First-principles data

Crystal  System  Method  Shortest adsorbate-to-substrate O–Rh bond distance [Å]  O–C bond length in the adsorbate [Å]  C–H bond length in the adsorbate [Å]
HCOO adsorbed on the Rh(111) surface with 1.9 preadsorbed EtCp ligands per nm²  slab cell with a surface area of 1.57 nm²  rev-vdW-DF2  2.13  1.26  1.11